W2SbAs3S4 [Pc]
functional: the study of doping limits (r2SCAN+rVV10, against HSE06's band edges)
n-type doping limit below the conduction-band bottom: 0.08 eV

Tl2Ca2O5 [Cmc21]
functional: the study of doping limits (r2SCAN, against HSE06's band edges)
n-type doping limit below the conduction-band bottom: -0.13 eV
p-type doping limit above the valence-band top: 1.62 eV
lower doping limit: -0.13 eV

Sc2GeSe4 [Fd-3m]
functional: the study of doping limits (r2SCAN+rVV10, against HSE06's band edges)
n-type doping limit below the conduction-band bottom: 1.10 eV
p-type doping limit above the valence-band top: -0.35 eV

ordered Sn0.2Ge0.8 [I41/a]
functional: the study of doping limits (r2SCAN, against HSE06's band edges)
n-type doping limit below the conduction-band bottom: -0.74 eV

ordered NaGa0.5Al0.5Se2 [I-42m]
functional: the study of doping limits (r2SCAN, against HSE06's band edges)
n-type doping limit below the conduction-band bottom: 1.56 eV

Li2GeSe3 [Cmc21]
functional: the study of doping limits (r2SCAN, against HSE06's band edges)
n-type doping limit below the conduction-band bottom: 0.49 eV

CdZn2Sn3N6 [Pna21]
functional: the study of doping limits (r2SCAN+rVV10, against HSE06's band edges)
n-type doping limit below the conduction-band bottom: -1.48 eV
p-type doping limit above the valence-band top: 1.45 eV

AgHg2InSe4 [Cm]
functional: the study of doping limits (r2SCAN+rVV10, against HSE06's band edges)
n-type doping limit below the conduction-band bottom: -0.44 eV
p-type doping limit above the valence-band top: 0.28 eV
lower doping limit: -0.44 eV

Ag4Hg4V3O12(AsO4) [C2]
functional: the study of doping limits (r2SCAN, against HSE06's band edges)
n-type doping limit below the conduction-band bottom: 1.08 eV
p-type doping limit above the valence-band top: 0.84 eV
lower doping limit: 0.84 eV

Ba4TaN4 [P-1]
functional: the study of doping limits (r2SCAN, against HSE06's band edges)
n-type doping limit below the conduction-band bottom: -0.16 eV

Ca4MgS5 [R-3m]
functional: the study of doping limits (r2SCAN, against HSE06's band edges)
n-type doping limit below the conduction-band bottom: -0.32 eV

Cu2In2TeS3 [C2]
functional: the study of doping limits (r2SCAN, against HSE06's band edges)
n-type doping limit below the conduction-band bottom: -0.15 eV
p-type doping limit above the valence-band top: -0.12 eV

Cs2GeAs2 [Ibam]
functional: the study of doping limits (r2SCAN, against HSE06's band edges)
n-type doping limit below the conduction-band bottom: -0.19 eV

C3S2 [Cmce]
functional: the study of doping limits (r2SCAN+rVV10, against HSE06's band edges)
n-type doping limit below the conduction-band bottom: 1.53 eV